r2SCAN+rVV10 gives the reaction Mg-O + HF → Mg-F + H-O of one molecule with one Mg-O bond in amorphous phase of MgAl2O4 (at one 2.01 Å bond chosen for a low-lying TS, where the attacked Mg has 5 O neighbors and the leaving O has 2 Al and 1 Mg, at 98° and 151° to the bond) (remark: barely checked against measurements; a learned potential made the glass; probably about 0.2 eV too low, to judge by coupled cluster on molecules; the search is unsure in glasses with a metal; the attacked bond doesn't fully break) an energy of the transition state with respect to the separated reactants (free molecule and glass) of -0.50 eV. rev-vdW-DF2 on r2SCAN+rVV10 geometries gives the reaction Si-H + CH3OH → Si-OCH3 + H2 of one molecule with one Si-H bond in amorphous SiC:H dielectric whose H atomic fraction is 42% (represented by Si40C44H60) (average of 3 typical bonds) (remark: barely checked against measurements; the glass is a bond-switching model; probably about 0.2 eV too low, to judge by coupled cluster on molecules) an energy of the transition state with respect to the separated reactants (free molecule and glass) of 2.50 eV and an Ea (from the molecule's lowest state next to the bond) of 2.17 eV. r2SCAN on r2SCAN+rVV10 geometries predicts that the reaction Ge-O + CH3OH → Ge-OCH3 + H-O of one molecule with one Ge-O bond in amorphous phase of GeO2 (minimum over the sampled bonds of this type) (remark: barely checked against measurements; a learned potential made the glass; probably about 0.2 eV too low, to judge by coupled cluster on molecules; the attacked bond doesn't fully break) has an energy of the transition state with respect to the separated reactants (free molecule and glass) of 0.05 eV. HSE06-D3(BJ)//r2SCAN+rVV10 with a CCSD(T) cluster correction gives the etch step (*O)3SiF + HCl(g) + H2O(g) → (*O)2SiClF + *OH + H2O(g) (HCl breaking the Si-O back bond, with H2O as the proton's relay) on amorphous SiO2 with a surface OH density of 4.1 nm⁻² (reacting Si: initial d(Si-F) = 1.58 Å, d(Si-O) = 1.60, 1.61, 1.63 Å, 1.63 Å bond broken, 1.45 nm² supercell) (remark: r2SCAN+rVV10 missed its lab check on barriers; a lower path may exist; one patch of a glass that a learned potential made; one site of one small amorphous model; the reference surface relaxed to a lower form; the surface is metastable, as it has a lower form) a barrier height relative to the separated reactants of 0.41 eV. r2SCAN+rVV10 gives the reaction W-O + HBr → W-Br + H-O of one molecule with one W-O bond in amorphous phase of WO3 (for one representative 1.91 Å W–O bond, attacked W coordinated by 5 O, leaving O by 2 W, W–O–W angle 108°) (remark: barely checked against measurements; a learned potential made the glass; its cells are open ones, with large voids; probably about 0.2 eV too low, to judge by coupled cluster on molecules; the search is unsure in glasses with a metal; the attacked bond doesn't fully break) an energy of the transition state with respect to the separated reactants (free molecule and glass) of 0.19 eV and an Ea (from the molecule's lowest state next to the bond) of 0.78 eV. rev-vdW-DF2 on r2SCAN+rVV10 geometries predicts that the reaction Si-O + H2 → Si-H + H-O of one molecule with one Si-O bond in amorphous phase of Al2SiO5 (at one 1.57 Å bond between the attacked Si (bonded to 4 O) and the leaving O (bonded to 1 Si and 1 Al, bond angle 121°), selected for its low transition state) (remark: barely checked against measurements; a learned potential made the glass; other bonds change too; probably about 0.2 eV too low, to judge by coupled cluster on molecules; the search is unsure in glasses with a metal; the attacked bond doesn't fully break) has an energy of the transition state with respect to the separated reactants (free molecule and glass) of 1.71 eV and an Ea (from the molecule's lowest state next to the bond) of 1.52 eV. r2SCAN+rVV10 gives the reaction C=C + HBr → C(Br)-CH of one molecule with one C=C bond in C96H54 model of a-C:H at 36 at% H (at one 1.37 Å bond picked for a low product, with the attacked C bonded to 1 H and 2 C, and the double bond's other C to 3 C at angles of 108° and 127° to the bond) (remark: barely checked against measurements; the glass is a bond-switching model; probably about 0.2 eV too low, to judge by coupled cluster on molecules; the highest of 2 saddles) an energy of the transition state with respect to the separated reactants (free molecule and glass) of 1.22 eV. rev-vdW-DF2//r2SCAN+rVV10 gives the ligand transfer F* + Al(C2H5)3 → C2H5* + AlF(C2H5)2, which hands C2H5 to a top In atom (originally bonded to 3 O and 3 F) on bixbyite-structure In2O3(111) fluorinated to 3.4 F per nm² (1.78 nm² surface cell) (remark: r2SCAN+rVV10 missed its lab check on barriers; a higher saddle may lie on the way; a lower path may exist; the barrier may be largely the molecule's release from another site) a TS energy relative to separated reactants of -0.41 eV and a reverse barrier from the adsorbed products of 1.90 eV. r2SCAN+rVV10 predicts that the reaction Si-H + HBr → Si-Br + H2 of one molecule with one Si-H bond in silicon-rich a-SiN:H ([H] = 13 at.%, cell composition Si52N56H16) (typical Si–H bond (1.48 Å), Si coordinated by 1 H + 2 N + 1 Si, leaving H bonded to 1 Si) (remark: barely checked against measurements; the glass is a bond-switching model; probably about 0.2 eV too low, to judge by coupled cluster on molecules; the highest of 3 saddles; a higher saddle may lie on the way) has an energy of the transition state with respect to the separated reactants (free molecule and glass) of 1.78 eV. HSE06-D3(BJ)//r2SCAN+rVV10 with a ωB97M-V cluster correction predicts that the etch step (*Si)3SiF + NF3(g) → (*Si)2SiF2 + *Si(NF2) (NF3 breaking the Si-Si back bond) on F-terminated Si(111) with one F per top-layer Si atom (1.15 nm² surface cell) (remark: r2SCAN+rVV10 missed its lab check on barriers; a lower path may exist; a structure isn't fully relaxed; the path was followed in a higher electronic state; the saddle covers only part of the step) has a TS energy relative to separated reactants of 1.06 eV. r2SCAN on r2SCAN+rVV10 geometries predicts that the reaction Al-O + H2 → Al-H + H-O of one molecule with one Al-O bond in amorphous phase of Zr2Al2O7 (average of 3 typical bonds) (remark: barely checked against measurements; a learned potential made the glass; probably about 0.2 eV too low, to judge by coupled cluster on molecules; the search is unsure in glasses with a metal; many such bonds gave no path; at some sites the attacked bond doesn't fully break; at some sites a higher saddle may lie on the way) has an energy of the transition state with respect to the separated reactants (free molecule and glass) of 2.22 eV. HSE06-D3(BJ)//r2SCAN+rVV10 predicts that the reaction H2O(g) → OH* + H* (dissociative adsorption) at two neighbouring top atoms (bare C and bare C) on otherwise H-terminated diamond (111) surface (0.88 nm² surface cell) (remark: r2SCAN+rVV10 missed its lab check on barriers; a spin crossing wasn't calculated; a structure isn't fully relaxed; its electronic state is in doubt) has a transition state energy with respect to the isolated reactants of 0.42 eV. PBE0-D3(BJ) on r2SCAN+rVV10 geometries gives the reaction Si-O + CH3OH → Si-OCH3 + H-O of one molecule with one Si-O bond in amorphous phase of HfSiO4 (for one representative 1.62 Å Si–O bond, attacked Si coordinated by 4 O, leaving O by 2 Si, Si–O–Si angle 133°) (remark: barely checked against measurements; a learned potential made the glass; probably about 0.2 eV too low, to judge by coupled cluster on molecules; the search is unsure in glasses with a metal) an energy of the transition state with respect to the separated reactants (free molecule and glass) of 1.89 eV and an Ea (from the molecule's lowest state next to the bond) of 0.92 eV. rev-vdW-DF2 on r2SCAN+rVV10 geometries predicts that the reaction Ge-Se + HF → Ge-F + H-Se of one molecule with one Ge-Se bond in amorphous phase of GeSe2 (for one representative 2.41 Å Ge–Se bond, attacked Ge coordinated by 4 Se, leaving Se by 2 Ge, Ge–Se–Ge angle 103°) (remark: barely checked against measurements; a learned potential made the glass; probably about 0.2 eV too low, to judge by coupled cluster on molecules; includes a lasting rearrangement of the glass; a higher saddle may lie on the way) has an energy of the transition state with respect to the separated reactants (free molecule and glass) of 0.95 eV. PBE0-D3(BJ) on r2SCAN+rVV10 geometries predicts that the reaction Ge-Ge + H2 → Ge-H + H-Ge of one molecule with one Ge-Ge bond in amorphous phase of GeSe (minimum over the sampled bonds of this type) (remark: barely checked against measurements; a learned potential made the glass; probably about 0.2 eV too low, to judge by coupled cluster on molecules) has an energy of the transition state with respect to the separated reactants (free molecule and glass) of 0.55 eV. PBE0-D3(BJ) on r2SCAN+rVV10 geometries predicts that the reaction Si-O + H2 → Si-H + H-O of one molecule with one Si-O bond in amorphous phase of La2Si2O7 (at one 1.63 Å bond of the attacked SiO4 unit, selected for low transition-state energy, the leaving O bound to 1 Si and 2 La at 99° and 124° from the bond) (remark: barely checked against measurements; a learned potential made the glass; other bonds change too; probably about 0.2 eV too low, to judge by coupled cluster on molecules; the search is unsure in glasses with a metal; the highest of 2 saddles; includes a lasting rearrangement of the glass; a higher saddle may lie on the way) has an energy of the transition state with respect to the separated reactants (free molecule and glass) of 1.58 eV. RPBE//r2SCAN+rVV10 gives the etch step (*Ge)(*GeH)2GeI + I(g) → (*GeH)2GeI2 + *Ge• (I• breaking the Ge-Ge back bond) on H-terminated Ge(110) with one H per top-layer Ge atom (1.36 nm² surface cell) (remark: r2SCAN+rVV10 missed its lab check on barriers; semilocal DFT tends to lower or remove radicals' barriers; without the halogen atom's spin-orbit coupling) a TS energy relative to separated reactants of 0.14 eV. PBE0-D3(BJ) on r2SCAN+rVV10 geometries gives the reaction Si-OH + HBr → Si-Br + H2O of one molecule with one Si-OH bond in amorphous Si36O75H6 cell representing SiO2 with one OH per six silicon atoms (average of 3 typical bonds) (remark: barely checked against measurements; the glass is a bond-switching model; probably about 0.2 eV too low, to judge by coupled cluster on molecules; a higher saddle may lie on the way; at some sites it includes a lasting rearrangement of the glass; at some sites a higher saddle may lie on the way) an energy of the transition state with respect to the separated reactants (free molecule and glass) of 0.99 eV. PBE0-D3(BJ) on r2SCAN+rVV10 geometries gives the reaction Si-O + H2S → Si-SH + H-O of one molecule with one Si-O bond in methyl-terminated OSG (SiCOH) with Me/Si ≈ 0.33 (Si30C10O55H30 cell) (average of 3 typical bonds) (remark: barely checked against measurements; the glass is a bond-switching model; probably about 0.2 eV too low, to judge by coupled cluster on molecules; at some sites the attacked bond doesn't fully break) an energy of the transition state with respect to the separated reactants (free molecule and glass) of 2.04 eV and an Ea (from the molecule's lowest state next to the bond) of 2.34 eV. r2SCAN on r2SCAN+rVV10 geometries predicts that the reaction Si-O + CH3OH → Si-OCH3 + H-O of one molecule with one Si-O bond in p-OSG (SiCOH) with 2 CH3 per 3 Si (cell composition Si27C18O45H54) (minimum over the sampled bonds of this type) (remark: barely checked against measurements; the glass is a bond-switching model; probably about 0.2 eV too low, to judge by coupled cluster on molecules) has an energy of the transition state with respect to the separated reactants (free molecule and glass) of 1.02 eV. r2SCAN+rVV10 gives the reaction Si-N + HBr → Si-Br + H-N of one molecule with one Si-N bond in non-crystalline SiOCN with 11 atom % H (represented by Si40O40N18C10H14) (minimum over the sampled bonds of this type) (remark: barely checked against measurements; the glass is a bond-switching model; probably about 0.2 eV too low, to judge by coupled cluster on molecules; the attacked bond doesn't fully break) an energy of the transition state with respect to the separated reactants (free molecule and glass) of 0.05 eV. r2SCAN+rVV10 gives the reaction Si-N + HCl → Si-Cl + H-N of one molecule with one Si-N bond in amorphous phase of Si2N2O (one site chosen for a low-lying product: 1.87 Å bond, attacked Si with 1 O and 3 N neighbors, leaving N with 3 Si neighbors, angles to the bond 89° and 153°) (remark: barely checked against measurements; a learned potential made the glass; probably about 0.2 eV too low, to judge by coupled cluster on molecules) an energy of the transition state with respect to the separated reactants (free molecule and glass) of 1.53 eV and an Ea (from the molecule's lowest state next to the bond) of 1.40 eV. rev-vdW-DF2 on r2SCAN+rVV10 geometries predicts that the reaction Al-O + H2 → Al-H + H-O of one molecule with one Al-O bond in amorphous phase of LaAlO3 (average of 3 typical bonds) (remark: barely checked against measurements; a learned potential made the glass; probably about 0.2 eV too low, to judge by coupled cluster on molecules; the search is unsure in glasses with a metal; many such bonds gave no path; at some sites the attacked bond doesn't fully break) has an energy of the transition state with respect to the separated reactants (free molecule and glass) of 2.31 eV.